First-principles data

Ti2TaFe (space group P4/mmm, No. 123) was studied in PET-OMat-S (machine-learned potential), where its arithmetic mean of the Voigt and Reuss shear moduli equals 59.12 GPa, its VRH-averaged elastic modulus E equals 157.6 GPa, its elastic stiffness c11 equals 269.2 GPa, its elastic stiffness c12 equals 104.1 GPa, its elastic stiffness c13 equals 118.2 GPa and its elastic stiffness c33 equals 204.5 GPa.
Within MACE-MPA-0 (machine-learned potential), AuAsO4 (space group I-4, No. 82) is found to have an arithmetic mean of the Voigt and Reuss shear moduli of 28.16 GPa, a VRH-averaged elastic modulus E of 67.18 GPa, an elastic stiffness c11 of 132.7 GPa, an elastic stiffness c12 of -31.15 GPa, an elastic stiffness c13 of 23.94 GPa and an elastic stiffness c33 of 42.56 GPa.
MgY3Ir3Zn2 (space group Amm2) was studied in PET-MAD-S 1.6 (machine-learned potential), where its arithmetic mean of the Voigt and Reuss shear moduli equals 39.07 GPa, its VRH-averaged elastic modulus E equals 104.2 GPa, its VRH Poisson's ratio equals 0.334, its longitudinal sound velocity v_l (polycrystalline) equals 4.059 km s⁻¹, its transverse wave speed c_T in a polycrystalline solid equals 2.027 km s⁻¹ and its Debye temperature from elastic constants equals 252.1 K.
Sc2ZrNiCu2Al3 (space group Amm2, No. 38) was studied in r2SCAN (remark: doubtful), where its arithmetic mean of the Voigt and Reuss shear moduli equals 60.20 GPa, its VRH-averaged elastic modulus E equals 154.4 GPa, its VRH Poisson's ratio equals 0.282, its longitudinal sound velocity v_l (polycrystalline) equals 6.245 km s⁻¹, its transverse wave speed c_T in a polycrystalline solid equals 3.440 km s⁻¹ and its Debye temperature from elastic constants equals 450.7 K.